[r²SCAN] SiO2 in P6222, +2.4% biaxial strain in the (10-10) plane: half-trace of the in-plane stress tensor (compression negative) = 5.318 GPa
[LDA] PtCu3Sn4 in P2/m, -2% biaxial strain in the (010) plane: half-trace of the in-plane stress tensor (compression negative) = -3.365 GPa
[PBE] Te in Pm-3m, -3.6% biaxial strain in the (001) plane: half-trace of the in-plane stress tensor (compression negative) = -3.896 GPa
[PBEsol] SrCuZnGe2 in #119, +1.5% biaxial strain in the (001) plane (remark: doubtful): half-trace of the in-plane stress tensor (compression negative) = 2.077 GPa
[PBEsol] CrWN2 in P-6m2, -1% biaxial strain in the (0001) plane (remark: doubtful): half-trace of the in-plane stress tensor (compression negative) = -7.718 GPa
[PBE] barium copper tin selenide in #40, -1.6% biaxial strain in the (100) plane (remark: doubtful): half-trace of the in-plane stress tensor (compression negative) = -0.815 GPa
[PBEsol] PbSn2SSe2 in #164, -3.6% biaxial strain in the (11-20) plane, other dimensions held: half-trace of the in-plane stress tensor (compression negative) = -5.799 GPa
[PBE] CsSnI2Br in #123, +2.4% biaxial strain in the (001) plane, other dimensions held: half-trace of the in-plane stress tensor (compression negative) = 0.881 GPa